Calculated properties

HSE06 run on Ag4Bi2O5 (Pnna, no. 52), free carriers (electrons) finished: Seebeck coefficient at 600 K (doping 1e+18 per cm³) = -664 μV/K, Seebeck coefficient at 600 K (doping 1e+19 per cm³) = -466 μV/K, Seebeck coefficient at 600 K (doping 1e+20 per cm³) = -268 μV/K, Seebeck coefficient at 600 K (doping 1e+21 per cm³) = -83 μV/K
r²SCAN+U run on SrLaNiRuO6 (Pc, no. 7) finished: isochoric specific heat at 298 K = 0.416 J/(g K)
r²SCAN run on AgScP2O7 (C2, no. 5) finished: elastic constant (C44) = 69.3 GPa, elastic constant (C55) = 75.7 GPa, elastic constant (C66) = 29.7 GPa, elastic constant (C15) = -18.9 GPa, elastic constant (C25) = 28.9 GPa, elastic constant (C35) = 16.2 GPa
r²SCAN run on half-Heusler HfRhSb (F-43m, no. 216), temp. 300 K finished: median free path (heat carriers) = 47 nm, median speed (heat carriers) = 2.4 km/s, median lifetime (heat carriers) = 20 ps
r²SCAN run on InGa7O12 (P-1, no. 2) finished: electron Frohlich coupling = 1.22, electron polaron binding = 87 meV, electron polaron mass = 0.32 m_e, hole Frohlich coupling = 5.79, mean longitudinal polar phonon = 70 meV
r²SCAN + spin-orbit coupling run on CaHAsO4·2H2O (Cc, no. 9), holes (remark: The holes are so heavy that they may hop rather than move in bands, which the calculation assumes) finished: Seebeck coefficient at 900 K (doping 1e+18 per cm³) = 842 μV/K, Seebeck coefficient at 900 K (doping 1e+19 per cm³) = 644 μV/K, Seebeck coefficient at 900 K (doping 1e+20 per cm³) = 446 μV/K, Seebeck coefficient at 900 K (doping 1e+21 per cm³) = 246 μV/K
r²SCAN run on calcite-type indium borate finished: energy above hull = 0.0 meV/atom, cohesive energy = 5.71 eV/atom, density = 5.50 g/cm³
r²SCAN run on dimolybdenum carbide (Mo2C) (P-3m1, no. 164) finished: volume = 12.5 Å³/atom
HSE06 + spin-orbit coupling run on Ca2Sb (I4/mmm) finished: undoped conductivity over relaxation time (a, 300 K) = 0.0012 ×10¹⁸ per Ω m s, undoped conductivity over relaxation time (a, 600 K) = 0.22 ×10¹⁸ per Ω m s, undoped conductivity over relaxation time (a, 900 K) = 1.5 ×10¹⁸ per Ω m s, undoped conductivity over relaxation time (c, 300 K) = 0.00043 ×10¹⁸ per Ω m s, undoped conductivity over relaxation time (c, 600 K) = 0.051 ×10¹⁸ per Ω m s, undoped conductivity over relaxation time (c, 900 K) = 0.27 ×10¹⁸ per Ω m s
r²SCAN+rVV10 run on Ca5MgSe6 (C2/m, no. 12), temp. 600 K finished: frequency below which heat is carried (50%) = 58 cm-1, frequency below which heat is carried (90%) = 126 cm-1
r²SCAN + spin-orbit coupling run on Zn2SnSiN4 (Pmn21, no. 31), holes finished: Seebeck coefficient at 300 K (doping 1e+18 per cm³) = 610 μV/K, Seebeck coefficient at 300 K (doping 1e+19 per cm³) = 413 μV/K, Seebeck coefficient at 300 K (doping 1e+20 per cm³) = 224 μV/K, Seebeck coefficient at 300 K (doping 1e+21 per cm³) = 75 μV/K
r²SCAN run on cuspidine-type La4Ga2O9 finished: highest mode slope = 7.3 cm-1/GPa, highest mode Gruneisen parameter = 1.10, least Gruneisen parameter of modes from 50 cm-1 = -0.7, bulk modulus = 115 GPa